LaIn5 (#71) by r²SCAN → resistivity times mean free path along worst axis 15.1 ×10⁻¹⁶ Ω m²
MnPtSe4 (P2/m) by r²SCAN+rVV10 → formation energy -0.54 eV/atom